Calculated properties

With r2SCAN, we obtain for tetragonal V-Mn compound VMn2 in I4/mmm a density of 7.893 g/cm^3, an average nearest-neighbor distance ⟨d_NN⟩ of 2.441 angstrom, an a-axis length of 2.824 angstrom, a unit cell dimension c of 8.481 angstrom and a mean bond length between the Mn site and its 8 nearest neighbours of 2.450 angstrom.

With PBEsol, we obtain for tetragonal Gd-Ir-Ga compound GdIr2Ga2 in I4/mmm a density of 12.89 g/cm^3, an average nearest-neighbor distance ⟨d_NN⟩ of 2.602 angstrom, an a-axis length of 4.196 angstrom, a unit cell dimension c of 9.970 angstrom and a mean bond length between the Gd site and its 16 nearest neighbours of 3.235 angstrom.

Calculations on monoclinic AlInSi2O7 in C2 with r2SCAN yield a density of 4.388 g/cm^3, an average nearest-neighbor distance ⟨d_NN⟩ of 1.690 angstrom, an a-axis length of 6.401 angstrom, a unit cell dimension b of 8.173 angstrom, a unit cell dimension c of 4.597 angstrom and a cell angle beta (conventional cell) of 102.7 °.

With PBEsol, we obtain for BaZnCd in C2/m a density of 6.407 g/cm^3, an a-axis length of 11.20 angstrom, a unit cell dimension b of 5.008 angstrom, a unit cell dimension c of 8.074 angstrom, a cell angle beta (conventional cell) of 133.9 ° and a mean bond length between the Cd site and its 4 nearest neighbours of 2.938 angstrom.

Calculations on trigonal Mg2SeS in P3m1 (periodic 4/4 multilayer) with r2SCAN yield a density of 2.724 g/cm^3, an average nearest-neighbor distance ⟨d_NN⟩ of 2.489 angstrom, an a-axis length of 4.118 angstrom, a unit cell dimension c of 26.50 angstrom, a mean separation ⟨d⟩ between selenium and its 4 closest neighbors of 2.548 angstrom and a mean separation ⟨d⟩ between sulfur and its 4 closest neighbors of 2.473 angstrom.

Calculations on monoclinic HfZr3N4Se2 in Cm with HSE06 yield a density of 7.320 g/cm^3, an average nearest-neighbor distance ⟨d_NN⟩ of 2.290 angstrom, an a-axis length of 14.68 angstrom, a unit cell dimension b of 3.628 angstrom, a unit cell dimension c of 6.281 angstrom and a cell angle beta (conventional cell) of 115.3 °.

With PBEsol, we obtain for Rb2CdSnBr6 in R3 a density of 4.274 g/cm^3, an average nearest-neighbor distance ⟨d_NN⟩ of 2.903 angstrom, an a-axis length of 7.951 angstrom, a unit cell dimension c of 18.77 angstrom and a mean bond length between the Rb site and its 6 nearest neighbours of 3.583 angstrom.

With r2SCAN, we obtain for tetragonal CaFeRuGe2 (calcium iron ruthenium germanide) in I-4m2 a density of 6.530 g/cm^3, an average nearest-neighbor distance ⟨d_NN⟩ of 2.581 angstrom, an a-axis length of 3.989 angstrom, a unit cell dimension c of 10.94 angstrom and a mean bond length between the Fe site and its 4 nearest neighbours of 2.448 angstrom.

With r2SCAN, we obtain for orthorhombic Mo-Ru-Al compound Mo3Ru4Al in Cmmm a density of 10.48 g/cm^3, an average nearest-neighbor distance ⟨d_NN⟩ of 2.584 angstrom, an a-axis length of 6.741 angstrom, a unit cell dimension b of 11.69 angstrom, a unit cell dimension c of 2.892 angstrom and an average distance from the Mo site to its first coordination shell of 2.826 angstrom.

Calculations on cubic Y-Ti-In-Ga compound YTiInGa in F-43m with r2SCAN (remark: not the ground state) yield a density of 6.225 g/cm^3, an average nearest-neighbor distance ⟨d_NN⟩ of 3.031 angstrom, an a-axis length of 6.999 angstrom and a mean bond length between the Ti site and its 8 nearest neighbours of 3.031 angstrom.

Calculations on cubic Sr5Mg3Ge4 (strontium magnesium germanide) in P-43m with r2SCAN yield a density of 3.566 g/cm^3, an average nearest-neighbor distance ⟨d_NN⟩ of 3.094 angstrom, an a-axis length of 7.200 angstrom, a mean separation ⟨d⟩ between magnesium and its 4 closest neighbors of 3.094 angstrom and a mean separation ⟨d⟩ between strontium and its 4 closest neighbors of 3.133 angstrom.

Calculations on trigonal Pb4S3SeTe4 in P3m1 with rVV10 yield a density of 6.845 g/cm^3, an average nearest-neighbor distance ⟨d_NN⟩ of 2.938 angstrom, an a-axis length of 3.961 angstrom, a unit cell dimension c of 27.03 angstrom and a mean bond length between the Pb site and its 6 nearest neighbours of 3.145 angstrom.

Calculations on NaLiNi2O4 in P-1 with r2SCAN yield a density of 4.792 g/cm^3, an average nearest-neighbor distance ⟨d_NN⟩ of 1.948 angstrom, an a-axis length of 2.972 angstrom, a unit cell dimension b of 4.958 angstrom, a unit cell dimension c of 5.201 angstrom and a mean separation ⟨d⟩ between sodium and its 6 closest neighbors of 2.254 angstrom.

With r2SCAN, we obtain for monoclinic Na3Li2InO4 (sodium lithium indium oxide) in C2 a density of 3.100 g/cm^3, an average nearest-neighbor distance ⟨d_NN⟩ of 2.057 angstrom, an a-axis length of 5.327 angstrom, a unit cell dimension b of 10.40 angstrom, a unit cell dimension c of 5.246 angstrom and a cell angle beta (conventional cell) of 105.3 °.

With r2SCAN, we obtain for tetragonal CaAg2SiSe4 in I-42m a density of 5.149 g/cm^3, an average nearest-neighbor distance ⟨d_NN⟩ of 2.480 angstrom, an a-axis length of 7.255 angstrom, a unit cell dimension c of 7.351 angstrom and a mean bond length between the Ca site and its 8 nearest neighbours of 3.266 angstrom.

Calculations on tetragonal Ag-Cu-Sn compound AgCuSn4 in P4/mmm with r2SCAN yield a density of 7.496 g/cm^3, an average nearest-neighbor distance ⟨d_NN⟩ of 2.820 angstrom, an a-axis length of 4.639 angstrom, a unit cell dimension c of 6.651 angstrom and a mean bond length between the Sn site and its 9 nearest neighbours of 3.076 angstrom.

Calculations on tetragonal Hf-In-Al compound Hf2InAl in I-4m2 with r2SCAN yield a density of 10.17 g/cm^3, an average nearest-neighbor distance ⟨d_NN⟩ of 2.921 angstrom, an a-axis length of 4.131 angstrom, a unit cell dimension c of 9.545 angstrom and a mean bond length between the Hf site and its 12 nearest neighbours of 3.078 angstrom.

Calculations on rhombohedral BaZrO3 (barium zirconium oxide) in R-3 with r2SCAN yield a density of 5.605 g/cm^3, an average nearest-neighbor distance ⟨d_NN⟩ of 2.179 angstrom, an a-axis length of 5.767 angstrom, a unit cell dimension c of 17.07 angstrom and a mean separation ⟨d⟩ between barium and its 6 closest neighbors of 2.712 angstrom. Measurements on BaZrO3 (cubic, Pm-3m) find a density of 6.26 g/cm³ (theoretical density).

With r2SCAN, we obtain for hexagonal Mg3Y3AuSi2 (magnesium yttrium gold silicide) in P-62m a density of 5.048 g/cm^3, an average nearest-neighbor distance ⟨d_NN⟩ of 2.867 angstrom, an a-axis length of 7.234 angstrom, a unit cell dimension c of 4.303 angstrom and a mean bond length between the Au site and its 9 nearest neighbours of 2.867 angstrom.

With r²SCAN+D3(BJ), we obtain for rhombohedral Ca2LaO2 (calcium lanthanum oxide) in R-3m a density of 4.306 g/cm^3, an average nearest-neighbor distance ⟨d_NN⟩ of 2.396 angstrom, an a-axis length of 3.483 angstrom, a unit cell dimension c of 27.65 angstrom and a mean bond length between the O site and its 6 nearest neighbours of 2.485 angstrom.

Calculations on NaScCu2Cl6 in R-3 with HSE06 yield a density of 2.859 g/cm^3, an average nearest-neighbor distance ⟨d_NN⟩ of 2.347 angstrom, an a-axis length of 6.562 angstrom, a unit cell dimension c of 19.05 angstrom and a mean separation ⟨d⟩ between copper and its 6 closest neighbors of 2.949 angstrom.

Calculations on L10 NiPd with PBEsol (remark: doubtful) yield a density of 10.82 g/cm^3, an average nearest-neighbor distance ⟨d_NN⟩ of 2.551 angstrom, an a-axis length of 3.053 angstrom, a unit cell dimension c of 2.717 angstrom and a mean bond length between the Ni site and its 14 nearest neighbours of 2.718 angstrom.

With r2SCAN, we obtain for orthorhombic Ag2SiSeTe2 in Cmc21 a density of 5.629 g/cm^3, an average nearest-neighbor distance ⟨d_NN⟩ of 2.508 angstrom, an a-axis length of 13.15 angstrom, a unit cell dimension b of 7.513 angstrom, a unit cell dimension c of 6.906 angstrom and a mean bond length between the Si site and its 4 nearest neighbours of 2.441 angstrom.

With r2SCAN, we obtain for ZrSn3S6Se2 in C2/m a density of 4.476 g/cm^3, an average nearest-neighbor distance ⟨d_NN⟩ of 2.601 angstrom, an a-axis length of 12.83 angstrom, a unit cell dimension b of 7.512 angstrom, a unit cell dimension c of 7.429 angstrom and a cell angle beta (conventional cell) of 124.2 °.

With PBEsol, we obtain for Pt in P63/mmc a density of 21.51 g/cm^3, an average nearest-neighbor distance ⟨d_NN⟩ of 2.751 angstrom, an a-axis length of 2.751 angstrom, a unit cell dimension c of 9.189 angstrom and a shortest Pt nearest-neighbor distance of 2.751 angstrom. Measurements on Pt (fc cubic, Fm-3m) find a density of 21.5 g/cm³ (293 K).

Calculations on CuAuSn in I4mm with PBEsol yield a density of 12.06 g/cm^3, an average nearest-neighbor distance ⟨d_NN⟩ of 2.667 angstrom, an a-axis length of 3.593 angstrom, a unit cell dimension c of 8.088 angstrom and a mean bond length between the Cu site and its 10 nearest neighbours of 2.841 angstrom.

With r2SCAN, we obtain for Mg4HgZnO6 in P-3m1 a density of 6.254 g/cm^3, an average nearest-neighbor distance ⟨d_NN⟩ of 2.133 angstrom, an a-axis length of 3.037 angstrom, a unit cell dimension c of 15.26 angstrom and a mean bond length between the Hg site and its 6 nearest neighbours of 2.429 angstrom.

With r2SCAN, we obtain for IrNiCu in P3m1 a density of 14.01 g/cm^3, an average nearest-neighbor distance ⟨d_NN⟩ of 2.515 angstrom, an a-axis length of 2.632 angstrom, a unit cell dimension c of 6.211 angstrom and a mean bond length between the Ir site and its 12 nearest neighbours of 2.619 angstrom.

With r2SCAN, we obtain for tetragonal Ca-Y-Zn compound CaYZn in I4mm a density of 3.808 g/cm^3, an average nearest-neighbor distance ⟨d_NN⟩ of 3.077 angstrom, an a-axis length of 3.600 angstrom, a unit cell dimension c of 13.08 angstrom and a mean bond length between the Y site and its 4 nearest neighbours of 3.018 angstrom.

Calculations on rhombohedral Ge2AlTaO6 in R-3m with PBEsol yield a density of 6.310 g/cm^3, an average nearest-neighbor distance ⟨d_NN⟩ of 1.957 angstrom, an a-axis length of 5.502 angstrom, a unit cell dimension c of 13.53 angstrom and a mean bond length between the Ge site and its 12 nearest neighbours of 2.691 angstrom.

With r2SCAN, we obtain for trigonal Cd6S4SeTe in P3m1 a density of 5.087 g/cm^3, an average nearest-neighbor distance ⟨d_NN⟩ of 2.576 angstrom, an a-axis length of 4.264 angstrom, a unit cell dimension c of 20.93 angstrom and a mean bond length between the Cd site and its 4 nearest neighbours of 2.616 angstrom.

With r2SCAN, we obtain for rhombohedral In7AlSb8 (indium aluminum antimonide) in R3m a density of 5.435 g/cm^3, an average nearest-neighbor distance ⟨d_NN⟩ of 2.804 angstrom, an a-axis length of 4.604 angstrom, a unit cell dimension c of 90.12 angstrom and a mean bond length between the Sb site and its 4 nearest neighbours of 2.819 angstrom.